First-principles data

Formula, Space group, Case, Method, Remark, Highest-frequency Γ mode without LO–TO splitting [cm⁻¹]
Co2Sn2Ge, P-3m1, -, HSE06, without LO-TO splitting, 197
CaAuZn2Si, I4mm, uniaxial strain ε = -2.4% along [100], PBEsol, without LO-TO splitting, 342
ordered Mg0.4Hg0.4Zn0.2S, R3m, -, PET-OMat-S (machine-learned potential), without LO-TO splitting, 366
Ta2SiC, P63/mmc, -, HSE06, without LO-TO splitting, 652
TiFeCoSi, F-43m, +1.5% biaxial strain in the (001) plane, PBEsol, without LO-TO splitting, 350
In7As2Sb5, R3m, -, PET-MAD-S 1.6 (machine-learned potential), without LO-TO splitting, 212
RbNaPtH2, R3m, -, LDA, without LO-TO splitting, 2095
Ca2Y2AgAuTe6, Amm2, -, PBEsol, without LO-TO splitting, 178